First-principles data

CaCdSn3O8 (space group Cm); MGGAC; conduction-band effective mass: 0.31 m0
Ca2BiSbO6 (space group R3); r2SCAN meta-GGA; conduction-band effective mass: 0.67 m0